DFT results

Compound & Symmetry & Theory & Electron mass m* in the basal (ab) plane [m_e] & c-axis electron effective mass [m_e] \\
\hline
LaMg3Bi3 & P63/m & r2SCAN+rVV10 & 2.8 & 0.27 \\